DFT results

W2SnS4Se2 (Cm), 2D sheet, 1L nanosheet; DFT (LDA) (remark: doubtful); ionization energy 5.69 eV
KVSe2 (P63/mmc), (11-20) slab, 5.2 Å slab; DFT-r2SCAN (remark: doubtful: the cells may differ in a second way, such as a distortion that only some of them made, so their differences needn't come from the stated change); ionization energy 3.91 eV
Cs2SnHg2Te4 (C2/m), (010) slab, 7.0 Å slab; DFT-HSE06; ionization energy 4.00 eV
CsCu2Cl2I (P21/m), (100) surface, 7.1 Å film; GAM; ionization energy 4.41 eV
AuBiO2, (001) surface slab, thickness ≈ 12 Å, indices referred to the ordered cell, Y substituted for the outermost Bi; HISS; ionization energy 5.13 eV
LiPoO2Br (P21/m), (001) slab, 7.2 Å slab; DFT-HSE06; ionization energy 6.55 eV
SrSn2Te3 (P-3m1), (11-20) slab, 9.0 Å slab; DFT-HSE06; ionization energy 4.59 eV
Ga3Al2N2As3 (R3m), (11-20) slab, 5.5 Å slab; HSE03; ionization energy 5.43 eV
CaBiS2Cl (C2/m), (100) slab, 13.2 Å slab; WC; ionization energy 5.42 eV
Sn4GeS5Se5 (Cm), 2D sheet, N = 2 layers; vdW-DF3-opt1 (remark: doubtful); ionization energy 6.42 eV
HgZn2S2Te (Imm2), (100) slab, 6.0 Å slab; DFT-HSE06; ionization energy 6.06 eV
Ga3BN3P (P3m1), (11-20) slab, 7.9 Å slab; vdW-DF2; ionization energy 5.56 eV